Simulation summary

crystal  space group  theory  remark  formation enthalpy [eV per atom]  measured
Sn5S6  C2/m  optB86b-vdW  doubtful: it includes the strain energy of another functional's geometry  -0.55  -
Nb2CoSi2  C2/m, No. 12  r²SCAN  -  -0.67  -
ZnTa2O6  P42/mnm  GGA-PBEsol  -  -2.58  -
potassium peroxide (KO)  Cmce, No. 64  MACE-MPA-0+D3(BJ) (machine-learned potential)  -  -1.28  formation enthalpy = -1.285 eV/atom (298 K)
YAuAl  Pnma  r²SCAN  -  -0.91  -
CaScAu4  P4/mmm, No. 123  TM  doubtful: it includes the strain energy of another functional's geometry  -0.60  -
YCuSi3  P2/m, No. 10  PET-MAD-S 1.6 (machine-learned potential)  -  -0.45  -
AgCd2BSe4  I-4, No. 82  GGA-PBEsol  -  -0.29  -
YAg8  I4/mmm, No. 139  r²SCAN  -  -0.05  -
Hf3C2N  P-3m1  vdW-DF-cx  doubtful: it includes the strain energy of another functional's geometry  -1.51  -
ordered Rb0.5K0.5CdAs  P-3m1, No. 164  GGA-PBEsol  -  -0.37  -
ordered LaIn0.25Ga0.75O3  P-1, No. 2  GGA-PBEsol  -  -2.75  -
Cu5In  P-62m, No. 189  SG4  doubtful: it includes the strain energy of another functional's geometry  0.00  -
YLuCl3F3  Fmm2, No. 42  PET-MAD-S 1.6 (machine-learned potential)  -  -3.47  -
Ti5Ru4Ga  P4/mmm, No. 123  r²SCAN+SOC  -  -0.75  -
Cu2HgSnSe3S  Cm, No. 8  HSE  doubtful: it includes the strain energy of another functional's geometry  -0.39  -
Na6MgSn2  C2/m, No. 12  LDA  doubtful: it includes the strain energy of another functional's geometry  -0.15  -
Ti2Ru3Ni2Al3  P4mm, No. 99  HSE  doubtful: it includes the strain energy of another functional's geometry  -0.86  -
In5NAsPSb2  Pm, No. 6  r²SCAN  doubtful: it includes the strain energy of another functional's geometry  -0.06  -
Hf2TiMo9  Immm, No. 71  r²SCAN  -  -0.08  -
TiNb2Mo5  I4/mmm, No. 139  GGA-PBEsol  -  -0.11  -
YTiF6  Fm-3m, No. 225  GGA-PBEsol  -  -3.69  -
TaTi2O6  P42/mnm, No. 136  BLYP  doubtful: it includes the strain energy of another functional's geometry  -3.12  -
Zr4Pd3PtGe4  Pm, No. 6  WC  doubtful: it includes the strain energy of another functional's geometry  -0.98  -